compound & space group & theory & remark & result \\
\hline
AuRh$_{3}$ & P$\bar{6}$m2, hexagonal & PBEsol & - & C13 180.4 GPa; C33 367.2 GPa; C44 48.97 GPa; Drude plasma energy ħω_p averaged over directions 5.958 eV; in-plane Drude plasma frequency 6.216 eV; ħω_p,c 5.406 eV \\
ordered CdS$_{0.5}$Se$_{0.5}$ & Pmn2$_{1}$, orthorhombic & PBEsol & - & formation energy from the elements -0.60 eV/atom \\
C$_{4}$MoTi$_{6}$Zr & R3m, rhombohedral & PBEsol & without LO-TO splitting & highest-frequency Γ mode without LO–TO splitting 723 cm^-1 \\
Lu$_{3}$N$_{2}$ & R$\bar{3}$m, rhombohedral & r²SCAN & - & calculated band gap E$_{g}$ 0.00 eV \\
CoNi2Ag & R-3m & EAM (force field) & - & frequency of the lowest Γ-point optical mode (negative values denote imaginary frequencies) 54.39 cm^-1 \\
CaMgPt$_{2}$Sr & Imm2, orthorhombic & PBEsol & - & volume per atom 22.8 Å³ per atom \\
Ag$_{2}$AuBaMg & Imm2, orthorhombic & PBEsol & - & volume per atom 23.9 Å³ per atom \\
GeP$_{4}$Si$_{2}$ & Imma, orthorhombic & r²SCAN+rVV10 & - & formation energy from the elements 0.10 eV/atom \\